Computed values

| crystal | space group | system | theory | remark | E_rel (reference: P-3m1 ordering, 0% unlike pairs) [meV atom⁻¹] |
|---|---|---|---|---|---|
| TaPtSe4 | P-3m1 | ordered, space group P-3m1, 50% unlike pairs | vdW-DF2 | doubtful: it includes the strain energy of another functional's geometry | 16.96 |
| ordered GaTe0.5S0.5 | P-3m1 | ordered, space group P-3m1, 17% unlike pairs | MACE-MPA-0+D3(BJ) (machine-learned potential) | - | 2.141 |
| ZrTaGaC | P-6m2 | - | DFT-PBEsol | doubtful | 7.921 |